Calculated properties

r2SCAN on r2SCAN+rVV10 geometries run on free-standing (001) slab of tetragonal (P42/nmc) HfO2 with 2 cation layers, indexed on a 3.6 × 3.6 × 5.2 Å cell, in-plane lattice relaxed, with areas as cut, bare, held to its symmetry (remark: not checked against measurements; keeps its phase only while its symmetry is held) finished: E_surf (mean of both faces) = 0.76 J/m2, E − E(bulk monoclinic P21/c) = 753.1 meV per cation, magnitude of the vacuum potential step across the slab = 0.00 eV
r2SCAN+rVV10 run on free-standing (110) slab of tetragonal (P42/nmc) ZrO2 with 6 cation layers, indexed on a 3.6 × 3.6 × 5.2 Å cell, bare (remark: not checked against measurements; it may have no barrier to the lower form; only metastable) finished: E_surf (mean of both faces) = 2.14 J/m2, E − E(bulk monoclinic P21/c) = 649.0 meV per cation, relative energy (vs. this slab's lowest-energy structure found) = 114 meV per cation, magnitude of the vacuum potential step across the slab = 0.01 eV
one-shot HSE06 on r2SCAN+rVV10 orbitals and geometries run on a free-standing (001) film of 2 cation layers cut from polar orthorhombic (Pca21) Hf0.5Zr0.5O2, polar axis c, Hf and Zr in alternate planes, with 2 H2O taken up on each face and 1 × (H⁺ taken off on the positive face and H⁺ added on the negative face) per 26 Å² cell (remark: not checked against measurements) finished: E_surf (mean of both faces, relative to the crystal and free H2O at 0 K) = -0.10 J/m2, energy measured from the monoclinic (P21/c) bulk and a reservoir of free H2O at 0 K = -11.3 meV per cation, energy of the uncleaved crystal above the bulk monoclinic phase (space group P21/c) = 66.7 meV per cation